r²SCAN+rVV10 predicts that Fe2Ir(0 0 1) surface in C2/m (5.8-Å-thick slab) has a surface energy of 2.98 J/m2.

PET-OMat-S (machine-learned potential) predicts that the (001) surface of CrRu2 in C2/m (6.0 Å film) has a surface energy of 2.89 J/m2.

PBEsol predicts that Zr2TiCu(1 1 0) surface in P4/mmm (8.7-Å-thick slab) has a surface energy of 1.81 J/m2.

r2SCAN predicts that the (100) surface of Pd4Sn in Fdd2 (4.8 Å film) (remark: doubtful: the cells may differ in a second way, such as a distortion that only some of them made, so their differences needn't come from the stated change) has a surface energy of 1.19 J/m2.

EAM (force field) gives Cu3Al2(10-11) surface in R-3m (9.3-Å-thick slab) a surface energy of 1.29 J/m2.

r2SCAN gives NiSi2(3 1 1) surface in Fm-3m (9.8-Å-thick slab) a surface energy of 1.46 J/m2.

HSEsol predicts that SnSeTe(0 1 0) surface in Pnma (8.1-Å-thick slab) (remark: doubtful: it includes the strain energy of another functional's geometry) has a surface energy of 0.23 J/m2.

PBEsol gives BaY2S3(10-10) surface in P-3m1 (6.9-Å-thick slab) a surface energy of 1.38 J/m2.